Formula; Symmetry; Functional; Mean separation ⟨d⟩ between arsenic and its 14 closest neighbors [angstrom]; Mean separation ⟨d⟩ between phosphorus and its 14 closest neighbors [angstrom]
Li8Au4Ga2AsP; Pm; PBEsol; 2.847; 2.812